With r2SCAN+rVV10//rev-vdW-DF2, we obtain for Pt(CH3)3 adsorbed on Pt(111) (remark: the same calculation in rev-vdW-DF2 missed its lab check) a formation energy (against Pt(s), CH4(g) and H2(g)) of 1.64 eV.
Calculations on C2 adsorbed on W(110) with RPBE//rev-vdW-DF2 (remark: the same calculation in rev-vdW-DF2 missed its lab check) yield a formation energy (against CH4(g) and H2(g)) of 1.85 eV.
Calculations on the Si-terminated MoSi2(10-11) slab (hexagonal bulk structure) with CH2C(CH)CH adsorbed with RPBE//rev-vdW-DF2 (remark: the same calculation in rev-vdW-DF2 missed its lab check) yield a formation energy (against CH4(g) and H2(g)) of 4.94 eV.
With hybrid DFT (HSE06), we obtain for an H interstitial near the Al2O3/Al0.25Ga0.75N(0001) interface (4.6 Å into the Al0.25Ga0.75N from interface 1, the Ga face, (0001), of Al0.25Ga0.75N against Al2O3, bonded to 1 N at charge +1, bonded to 1 Al + 2 Ga at charge -1, Fermi level at the VBM of Al0.25Ga0.75N, against H2 molecules) (remark: one site in one model; its depth differs with its charge; not checked against measurements) a formation energy (charge -1) of 4.96 eV.
With optB88-vdW//rev-vdW-DF2, we obtain for CH2C(CH)N adsorbed on Mo(111) (remark: the same calculation in rev-vdW-DF2 missed its lab check) a formation energy (against CH4(g), NH3(g) and H2(g)) of 1.93 eV.
With rev-vdW-DF2, we obtain for CCHC(C)O adsorbed on Ru(10-15) (remark: this method missed its lab check) a formation energy (against CH4(g), H2O(g) and H2(g)) of 3.80 eV.
Calculations on nitrogen substituting for oxygen in amorphous indium gallium zinc oxide (In:Ga:Zn = 3:2:1) (at an O site originally bonded to Ga at 1.88 Å, Zn at 1.98 Å, In at 2.36 Å, In at 2.58 Å, Fermi level at the conduction band minimum, against ½N2 and ½O2) with DD-PBE0 (remark: a learned potential made the glass; not checked against measurements, and a related check on crystals missed; one site in one model) yield a formation energy (charge +1) of 5.65 eV and a formation energy (charge -1) of 2.97 eV.
Calculations on an N vacancy near the interface of Si3N4 on Si(001) (1.6 Å into the amorphous Si3N4 from interface 2, at a site bonded to 3 Si, Fermi level at the VBM of Si, against N2 molecules) with HISS (remark: one site in one model; not checked against measurements) yield a formation energy (charge +1) of 1.88 eV, a formation energy (charge 0) of 4.21 eV and a formation energy (charge -1) of 6.37 eV.
With optB88-vdW//rev-vdW-DF2, we obtain for CH2C(O)CHC(C)O adsorbed on Co(0001) (remark: the same calculation in rev-vdW-DF2 missed its lab check) a formation energy (against CH4(g), H2O(g) and H2(g)) of 6.29 eV.
With RPBE//rev-vdW-DF2, we obtain for ring-closed CH(SiH2)CHCHCHCH adsorbed on the silicon-terminated (110) face of Mo3Si (remark: the same calculation in rev-vdW-DF2 missed its lab check) a formation energy (against SiH4(g), CH4(g) and H2(g)) of 6.15 eV.
With HISS, we obtain for molecular N2 at an interstitial site in a-InGaZnO4 with a reduced density of 5.24 g/cm³ (at a site beside a void where it rests at charge 0 as an N2 molecule, with N bonded to no metal, and N bonded to no metal, Fermi level at the conduction band minimum, against N2 gas) (remark: a learned potential made the glass; not checked against measurements; without dispersion; one site in one model) a formation energy (charge 0) of 0.34 eV.
Calculations on SiCl adsorbed at the Si-terminated (011) face of MnP-structured RhSi, with axes b < a < c with optB88-vdW//rev-vdW-DF2 (remark: the same calculation in rev-vdW-DF2 missed its lab check) yield a formation energy (against SiH4(g), HCl(g) and H2(g)) of -1.53 eV.